Relaxed structures from a DFT study of N2H4 adsorbed on hydroxylated wurtzite ZnO(0001), with 5.6 bridging OH per nm²

They can include metastable forms and reference structures, such as a clean host or a free molecule. Learned potentials proposed many of the starting structures, and made any amorphous part.

A slab (H16N2O54Zn48), relaxed in r2SCAN+rVV10 with the first 54 atoms held:
120
Lattice="11.174 0 0 -5.587 9.677 0 0 0 29" pbc="T T F"
H 0.863 1.576 5
H 6.45 1.576 5
H 0.863 4.802 5
H 6.45 4.801 5
H 0.863 8.027 5
H 6.45 8.027 5
O 0.86 1.577 5.964
O 6.447 1.577 5.964
O 3.672 3.197 5.997
O 9.259 3.197 5.997
O 0.86 4.803 5.964
O 6.447 4.803 5.964
O -1.915 6.423 5.997
O 3.672 6.423 5.997
O 0.86 8.028 5.964
O 6.447 8.029 5.964
O -1.915 9.648 5.997
O 3.672 9.649 5.997
Zn 4.475 1.585 6.592
Zn 10.062 1.585 6.592
Zn 1.898 3.19 6.626
Zn 7.486 3.19 6.626
Zn -1.112 4.81 6.592
Zn 4.475 4.81 6.592
Zn -3.688 6.416 6.626
Zn 1.899 6.416 6.626
Zn -1.112 8.036 6.592
Zn 4.475 8.036 6.592
Zn -3.688 9.642 6.626
Zn 1.898 9.642 6.626
O 4.606 1.587 8.586
O 10.193 1.587 8.586
O 1.752 3.179 8.559
O 7.339 3.179 8.559
O -0.981 4.812 8.586
O 4.606 4.812 8.586
O 1.752 6.405 8.559
O 7.339 6.405 8.559
O -0.981 8.038 8.586
O 4.606 8.038 8.586
O -3.836 9.63 8.559
O 1.752 9.63 8.559
Zn 3.638 3.2 9.166
Zn 9.225 3.2 9.166
Zn -1.949 6.425 9.166
Zn 3.638 6.425 9.166
Zn -1.949 9.651 9.166
Zn 3.638 9.651 9.166
Zn 0.864 1.565 9.272
Zn 6.451 1.565 9.272
Zn 0.864 4.791 9.272
Zn 6.451 4.79 9.272
Zn 0.864 8.016 9.272
Zn 6.451 8.016 9.272
O 3.579 0.009 11.122
O 9.177 0.02 11.136
O 3.598 3.234 11.117
O 9.2 3.181 11.139
O -2.012 6.438 11.116
O 3.587 6.454 11.122
O 0.879 1.549 11.247
O 6.461 1.562 11.228
O 0.878 4.782 11.226
O 6.489 4.763 11.237
O 0.87 7.981 11.224
O 6.475 7.992 11.236
Zn 4.546 1.617 11.699
Zn -1.044 4.824 11.682
Zn 4.566 4.842 11.681
Zn -1.054 8.058 11.665
Zn 4.553 8.071 11.671
Zn 10.158 1.599 11.81
Zn 7.405 3.147 11.95
Zn 1.8 3.169 11.916
Zn 1.794 6.376 11.939
Zn 1.767 9.605 11.888
Zn 7.379 6.377 11.954
Zn -3.801 9.606 11.951
O 4.515 1.733 13.62
O -1.097 4.926 13.59
O 4.561 4.974 13.596
O -1.114 8.159 13.575
O 4.526 8.186 13.59
O 10.18 1.637 13.771
O 1.842 3.182 13.91
O 1.694 9.531 13.883
O 7.427 3.072 13.969
O 1.798 6.334 13.963
O 7.368 6.319 13.986
O -3.799 9.53 13.967
Zn 9.194 0.038 14.331
Zn 3.716 0.092 14.378
Zn 6.284 1.474 14.448
Zn 3.74 3.359 14.381
Zn 6.326 4.667 14.439
Zn -1.875 6.529 14.383
Zn 3.726 6.552 14.372
Zn 0.654 7.906 14.405
Zn 0.858 1.546 14.519
Zn -1.82 3.296 14.483
Zn 0.684 4.719 14.458
Zn 6.279 7.919 14.461
O 5.055 0.485 15.842
O 5.094 3.804 15.819
O -0.544 7.037 15.827
O -0.488 3.902 15.873
O 5.007 7.08 15.853
H -0.094 3.144 16.349
N 9.289 0.133 16.364
O 0.542 1.403 16.416
H -0.299 6.297 16.397
H 5.282 6.355 16.426
H -0.383 9.369 16.373
H 10.201 0.616 16.534
H 5.338 3.126 16.457
H 7.343 0.496 16.695
N 8.222 0.988 16.83
H 3.745 8.906 16.836
H 1.297 1.14 16.946
H 8.324 1.15 17.829

A slab (H12O54Zn48), relaxed in r2SCAN+rVV10 with the first 54 atoms held:
114
Lattice="11.174 0 0 -5.587 9.677 0 0 0 29" pbc="T T F"
H 0.863 1.576 5
H 6.45 1.576 5
H 0.863 4.802 5
H 6.45 4.801 5
H 0.863 8.027 5
H 6.45 8.027 5
O 0.86 1.577 5.964
O 6.447 1.577 5.964
O 3.672 3.197 5.997
O 9.259 3.197 5.997
O 0.86 4.803 5.964
O 6.447 4.803 5.964
O -1.915 6.423 5.997
O 3.672 6.423 5.997
O 0.86 8.028 5.964
O 6.447 8.029 5.964
O -1.915 9.648 5.997
O 3.672 9.649 5.997
Zn 4.475 1.585 6.592
Zn 10.062 1.585 6.592
Zn 1.898 3.19 6.626
Zn 7.486 3.19 6.626
Zn -1.112 4.81 6.592
Zn 4.475 4.81 6.592
Zn -3.688 6.416 6.626
Zn 1.899 6.416 6.626
Zn -1.112 8.036 6.592
Zn 4.475 8.036 6.592
Zn -3.688 9.642 6.626
Zn 1.898 9.642 6.626
O 4.606 1.587 8.586
O 10.193 1.587 8.586
O 1.752 3.179 8.559
O 7.339 3.179 8.559
O -0.981 4.812 8.586
O 4.606 4.812 8.586
O 1.752 6.405 8.559
O 7.339 6.405 8.559
O -0.981 8.038 8.586
O 4.606 8.038 8.586
O -3.836 9.63 8.559
O 1.752 9.63 8.559
Zn 3.638 3.2 9.166
Zn 9.225 3.2 9.166
Zn -1.949 6.425 9.166
Zn 3.638 6.425 9.166
Zn -1.949 9.651 9.166
Zn 3.638 9.651 9.166
Zn 0.864 1.565 9.272
Zn 6.451 1.565 9.272
Zn 0.864 4.791 9.272
Zn 6.451 4.79 9.272
Zn 0.864 8.016 9.272
Zn 6.451 8.016 9.272
O 9.242 0.009 11.133
O 3.618 3.143 11.118
O -2.007 6.42 11.14
O 3.617 6.39 11.143
O -1.972 9.625 11.114
O 0.9 1.536 11.204
O 6.425 1.572 11.211
O 9.21 3.212 11.203
O 6.403 4.789 11.21
O 6.462 8.007 11.199
O 0.916 8.074 11.22
O 0.856 4.843 11.278
Zn -1.016 8.04 11.711
Zn 4.57 8.031 11.693
Zn 4.532 1.538 11.831
Zn 10.215 1.584 11.777
Zn 4.518 4.745 11.801
Zn -1.055 4.865 11.776
Zn 7.424 0.029 11.892
Zn 1.816 3.144 11.854
Zn 7.305 3.186 11.867
Zn 7.327 6.389 11.908
Zn 1.822 6.485 11.89
Zn -3.769 9.594 11.924
O -0.903 7.924 13.614
O 4.516 8.021 13.614
O 4.497 1.418 13.746
O 4.372 4.644 13.73
O -0.87 1.698 13.758
O 1.711 3.205 13.788
O 7.335 3.182 13.845
O 7.554 0.121 13.854
O -1.061 4.907 13.87
O 7.255 6.286 13.854
O -3.761 9.477 13.853
Zn 9.206 3.214 13.995
Zn 0.859 4.854 14.033
O 1.81 6.527 13.978
Zn 9.433 0.023 14.349
Zn 3.761 6.385 14.332
Zn -2.063 6.557 14.407
Zn 0.858 8.239 14.374
Zn 6.294 7.962 14.539
Zn 0.985 1.438 14.643
Zn 6.282 1.577 14.611
Zn 3.603 2.976 14.607
Zn 6.185 4.73 14.583
Zn -1.867 9.432 14.562
O 5.295 6.41 15.714
O 0.091 9.536 15.723
O 5.353 9.616 15.712
O 5.489 3.15 15.76
O 2.408 2.014 15.947
O -2.274 7.839 15.912
H -3.042 7.756 16.485
H 2.747 1.427 16.629
H -0.102 9.301 16.634
H 5.44 3.127 16.719
H 5.131 6.41 16.661
H 5.225 9.622 16.664
